| Formula | Space group | Case | Functional | Remark | Isotropic ¹¹⁹Sn hyperfine coupling a [MHz] | Axial ¹¹⁹Sn hyperfine coupling b (A∥ = a + 2b) [MHz] |
|---|---|---|---|---|---|---|
| rutile SnO<sub>2</sub> | P4<sub>2</sub>/mnm | Mn at the Sn position, charge -1, spin 2, about C2h symmetry, nucleus: Sn with 6 O at 2.06 to 2.10 Å, 3.66 Å from the atom with the most spin, mean of 2 alike | PBEsol on HSE06 geometries | the isotropic part lacks core polarization | -44.1 | -0.88 |